crystal, system, method, remark, result
"B/P co-doped amorphous silica (3 B and 2 P per 14 Si, Si28B6P4O75 supercell)", "reaction P-O + NH3 → P-NH2 + H-O of one molecule with one P-O bond, at one 1.56 Å bond picked for a low transition state, with the attacked P bonded to 4 O, and the leaving O to 1 B and 1 P at an angle of 110° to the bond, in the product", r2SCAN+rVV10, the glass is a bond-switching model; other bonds change too, Bader charge of the attacked P 3.73 e; Bader charge of the leaving O -1.40 e; Bader charge of the molecule's N -1.67 e; Bader charge of the transferred H 0.60 e
phosphosilicate glass with one P to eight Si (modelled as Si32P4O74), "reaction P-O + HF → P-F + H-O of one molecule with one P-O bond, at one 1.56 Å bond picked as typical, with the attacked P bonded to 4 O, and the leaving O to 1 P and 1 Si at an angle of 143° to the bond, at the transition state", r2SCAN+rVV10, the glass is a bond-switching model; other bonds change too; the highest of 3 saddles; the H passes by way of another atom; a higher saddle may lie on the way, Bader charge of the attacked P 3.78 e; Bader charge of the leaving O -1.52 e; Bader charge of the molecule's F -0.81 e; Bader charge of the transferred H 0.68 e